DFT results

* HfPo(11-20) surface in P6_3/mmc, #194, 9.3 Å film: r²SCAN+SOC (remark: doubtful: it includes the strain energy of another functional's geometry) surface energy 0.61 J/m2
* rock-salt scandium monoselenide, Mo(Sc), 1 in 16: LDA (remark: doubtful: it includes the strain energy of another functional's geometry) substitution energy 3.97 eV
* barium vanadium sulfide in C222_1, #20: r²SCAN net moment 0.19 μB/atom
* BaUSi2O8 in Cmcm, #63, Ga(Si), 1 in 4: PBEsol net spin moment of the cell 0.984 μB, largest spin moment on one atom 0.153 μB